Calculated properties

Q: What does r2SCAN meta-GGA give for Cu self-diffusion along the Σ17 (410)[001] symmetric tilt grain boundary in fcc Cu (remark: this method missed its lab check; may depend on the cell's width)?
A: The activation energy in the easiest direction minus the bulk's is -1.54 eV.